DFT results

[r2SCAN] Tl4Cd3F10 (space group I4/mmm, no. 139): electron effective mass = 0.82 mₑ
[r²SCAN+U+rVV10] Cu2MnBr8 (space group P-1, no. 2): electron effective mass = 3.00 mₑ
[r²SCAN+rVV10] CsVPS5 (space group P-1): electron effective mass = 4.30 mₑ
[r2SCAN] Sr2LaOsO6 (space group P21/c, no. 14): electron effective mass = 1.20 mₑ
[r²SCAN+rVV10] C12H10N2O7S2Zn2 (space group P-1, no. 2): electron effective mass = 9.40 mₑ
[r²SCAN+rVV10] Rb2ReBr5Cl (space group I4mm): electron effective mass = 1.70 mₑ
[r2SCAN] olivine-type NaErGeO4: electron effective mass = 0.44 mₑ
[r²SCAN+rVV10] RbAgZrCl6 (space group P-31c): electron effective mass = 6.10 mₑ
[r²SCAN+U] TlU(AsO4)2 (space group P-3m1): electron effective mass = 2.50 mₑ
[r²SCAN+rVV10] C15H12AgF3N4O3S (space group P-1, no. 2): electron effective mass = 5.60 mₑ
[r²SCAN+rVV10] C12H28N6NiS2 (space group P-1, no. 2): electron effective mass = 21.00 mₑ
[r2SCAN] MgZr2F10 (space group C2/c, no. 15): electron effective mass = 6.00 mₑ
[r²SCAN+rVV10] Sr4PSe2Br (space group P2/m, no. 10): electron effective mass = 0.41 mₑ
[r2SCAN] NaSn2(PO4)3 (space group R-3): electron effective mass = 0.52 mₑ
[r2SCAN] K2(O2)Cl (space group I4/mmm): electron effective mass = 8.70 mₑ
[r²SCAN+rVV10] TlAsBr4 (space group C2/c): electron effective mass = 0.48 mₑ
[r²SCAN+rVV10] Rb2PH (space group Pnma, no. 62): electron effective mass = 0.33 mₑ
[r²SCAN+rVV10] CsKGeS3 (space group C2/m, no. 12): electron effective mass = 1.20 mₑ
[r²SCAN+rVV10] Na2LiGaI4 (space group P2/m, no. 10): electron effective mass = 0.48 mₑ
[r²SCAN+U] ZnNiScO4 (space group C2/c, no. 15): electron effective mass = 1.60 mₑ
[r2SCAN] CaWON2 (space group P1, no. 1): electron effective mass = 0.73 mₑ
[r²SCAN+rVV10] CsYSe4 (space group P4/nbm, no. 125): electron effective mass = 0.51 mₑ
[r²SCAN+U+rVV10] Tl2MnGeBr6 (space group R-3, no. 148): electron effective mass = 0.55 mₑ
[r²SCAN+rVV10] KPbAsCl6 (space group P312, no. 149): electron effective mass = 0.92 mₑ